hybrid DFT (HSE06) run on SrNiRuGe2 (space group I-4m2), -1.5% (001) biaxial strain finished: electronic DOS in a window of about ±0.2 eV centered on the Fermi energy = 0.222 states/eV per atom, ΔE vs. the undeformed cell = 5.063 meV/atom, average of the two in-plane principal stresses (tension taken as positive) = -2.905 GPa
hybrid DFT (HSE06) run on VZn2Al (space group P4/mmm), on the lattice of NbZn2Al finished: electronic DOS in a window of about ±0.2 eV centered on the Fermi energy = 0.235 states/eV per atom, average band velocity magnitude at EF = 5.893 10⁵ m/s
PBEsol+SOC run on Sr2FeO2F2 (space group I4/mmm) finished: electronic DOS in a window of about ±0.2 eV centered on the Fermi energy = 0.330 states/eV per atom, maximum local spin moment = 2.938 μ_B, magnitude of the largest atomic orbital magnetic moment = 0.042 μ_B
rev-vdW-DF2 run on Ti4SiCN2 (space group Pmm2) (remark: doubtful: the average over energy may be far from the value at the Fermi level itself, and can even change the other way) finished: electronic DOS in a window of about ±0.2 eV centered on the Fermi energy = 0.458 states/eV per atom
DFT (LDA) run on L12 ZrIr3 (space group Pm-3m), cell parameters taken from ZrPt3 finished: electronic DOS in a window of about ±0.2 eV centered on the Fermi energy = 0.735 states/eV per atom, average band velocity magnitude at EF = 4.980 10⁵ m/s
DFT-PBEsol run on ordered RhCd0.5Hg1.5 (space group Cmmm), +3% strain along [010], no Poisson relaxation finished: electronic DOS in a window of about ±0.2 eV centered on the Fermi energy = 0.387 states/eV per atom, ΔE vs. the undeformed cell = 7.774 meV/atom, uniaxial stress σ (positive in tension) = 4.570 GPa
DFT (LDA) run on Heusler VRu2Ga finished: electronic DOS in a window of about ±0.2 eV centered on the Fermi energy = 0.220 states/eV per atom, average band velocity magnitude at EF = 4.177 10⁵ m/s
DFT (LDA) run on NbPt2 (space group Immm) finished: electronic DOS in a window of about ±0.2 eV centered on the Fermi energy = 0.550 states/eV per atom, average band velocity magnitude at EF = 6.118 10⁵ m/s
HSE03 run on CoAgCu3 (space group R3m) finished: electronic DOS in a window of about ±0.2 eV centered on the Fermi energy = 0.281 states/eV per atom, spin polarization near EF = -15.45 %, maximum local spin moment = 1.950 μ_B
r2SCAN+rVV10 run on ordered K0.5Li0.5AlSi (space group P4mm) finished: electronic DOS in a window of about ±0.2 eV centered on the Fermi energy = 0.119 states/eV per atom
rMS-RPBEl run on Nb3NiMo4 (space group P4/mmm) finished: electronic DOS in a window of about ±0.2 eV centered on the Fermi energy = 0.748 states/eV per atom
r2SCAN+rVV10 run on HfTaNb2C2 (space group P3m1), cell parameters taken from TiTaNb2C2 finished: electronic DOS in a window of about ±0.2 eV centered on the Fermi energy = 0.549 states/eV per atom
DFT (LDA) run on ordered Ge0.7Sn0.3 (space group Imm2) finished: electronic DOS in a window of about ±0.2 eV centered on the Fermi energy = 0.043 states/eV per atom
DFT-PBEsol run on AgCuO2 (space group Pmmm) finished: electronic DOS in a window of about ±0.2 eV centered on the Fermi energy = 0.496 states/eV per atom, average band velocity magnitude at EF = 3.323 10⁵ m/s, Drude ħω_p (rms average over x, y and z) = 3.592 eV, bulk resistivity × MFP, directional mean = 13.88 10⁻¹⁶ Ω m²
DFT-PBEsol run on ordered ScP0.25As0.75 (space group Cmmm), +3% strain along [010], no Poisson relaxation finished: electronic DOS in a window of about ±0.2 eV centered on the Fermi energy = 0.135 states/eV per atom, ΔE vs. the undeformed cell = 10.69 meV/atom, uniaxial stress σ (positive in tension) = 5.519 GPa
DFT-PBEsol run on Ti2In (space group Cmcm), -2.25% biaxial strain parallel to (001), zero out-of-plane strain finished: electronic DOS in a window of about ±0.2 eV centered on the Fermi energy = 0.974 states/eV per atom, ΔE vs. the undeformed cell = 17.03 meV/atom, average of the two in-plane principal stresses (tension taken as positive) = -7.228 GPa
DFT (r2SCAN) run on δ-Al3Ni2 (space group P-3m1), -3% uniaxial strain along [11-20] finished: electronic DOS in a window of about ±0.2 eV centered on the Fermi energy = 0.235 states/eV per atom, ΔE vs. the undeformed cell = 8.998 meV/atom, uniaxial stress σ (positive in tension) = -7.098 GPa
DFT-PBEsol run on Ti3Si (space group Pm-3n) finished: electronic DOS in a window of about ±0.2 eV centered on the Fermi energy = 1.468 states/eV per atom
PBEsol+D3(BJ)-ATM run on Heusler TiPd2Sn finished: electronic DOS in a window of about ±0.2 eV centered on the Fermi energy = 0.608 states/eV per atom, average band velocity magnitude at EF = 3.426 10⁵ m/s
hybrid DFT (HSE06) run on LuZrGe4 (space group Pm) finished: electronic DOS in a window of about ±0.2 eV centered on the Fermi energy = 0.247 states/eV per atom
DFT (LDA) run on Ca3Mg (space group P-6m2) finished: electronic DOS in a window of about ±0.2 eV centered on the Fermi energy = 1.197 states/eV per atom
hybrid DFT (HSE06) run on ErMnFe4 (space group F-43m) finished: electronic DOS in a window of about ±0.2 eV centered on the Fermi energy = 0.641 states/eV per atom, spin polarization near EF = -70.67 %, maximum local spin moment = 3.933 μ_B
revTPSS run on Zr2TiTe6 (space group C2/m) finished: electronic DOS in a window of about ±0.2 eV centered on the Fermi energy = 0.338 states/eV per atom
OFR2 run on ZrHf2TaN4 (space group P2/m) finished: electronic DOS in a window of about ±0.2 eV centered on the Fermi energy = 0.353 states/eV per atom
r2SCAN+D3(BJ)-ATM run on YZrLi2 (space group Fm-3m), on the lattice of YZrZn2 finished: electronic DOS in a window of about ±0.2 eV centered on the Fermi energy = 1.180 states/eV per atom
PBEsol+U run on YTaSbO (space group P4/nmm) finished: electronic DOS in a window of about ±0.2 eV centered on the Fermi energy = 0.553 states/eV per atom
DFT (r2SCAN) run on HgSn3Te3Se (space group Amm2) finished: electronic DOS in a window of about ±0.2 eV centered on the Fermi energy = 0.058 states/eV per atom
HSE03 run on MgSn (space group Pm-3m), cell parameters taken from InSn finished: electronic DOS in a window of about ±0.2 eV centered on the Fermi energy = 0.457 states/eV per atom
WC run on VTiSi (space group P4/nmm) finished: electronic DOS in a window of about ±0.2 eV centered on the Fermi energy = 0.767 states/eV per atom
DFT (r2SCAN) run on ordered BaFeRhSb0.5As1.5 (space group C2) finished: electronic DOS in a window of about ±0.2 eV centered on the Fermi energy = 0.492 states/eV per atom
DFT (r2SCAN) run on Zr2Te (space group P63/mmc), on the lattice of Zr2Se finished: electronic DOS in a window of about ±0.2 eV centered on the Fermi energy = 0.377 states/eV per atom
DFT-PBEsol run on Sc3Sb2Se (space group Immm), -1.2% uniaxial strain along [100] finished: electronic DOS in a window of about ±0.2 eV centered on the Fermi energy = 0.370 states/eV per atom, ΔE vs. the undeformed cell = 0.890 meV/atom, uniaxial stress σ (positive in tension) = -1.065 GPa